We ran r2SCAN+rVV10 on a C atom (in CH3; bonded to 3 H, and to Ir of the surface; one of 2 alike) of reacted GaMe3 (split into CH3Ga (on Ir) and 2 × CH3 (on Ir)) on 0.25 ML O(fcc)/Ir(111)-(2×2) (at a coverage of 0.98/nm²) (remark: other products may be lower) and found that its C-H bond distance is 1.09 Å, its adsorbate–surface C–Ir bond length is 2.11 Å and its height above the topmost non-hydrogen atom of the adsorbate-free surface is 1.0 Å.
We ran r2SCAN+rVV10 on a C atom (bonded to 2 H, C and Ga; one of 3 alike) of intact adsorbed GaEt3 on α-cristobalite SiO₂ (101) with silanol number αOH = 4.9 nm⁻² (single silanols) (at a coverage of 0.61/nm²) and found that its C-H bond distance is 1.10 Å, its d(C–C) is 1.53 Å, its C-Ga bond distance is 1.99 Å and its height above the topmost non-hydrogen atom of the adsorbate-free surface is 2.8 Å.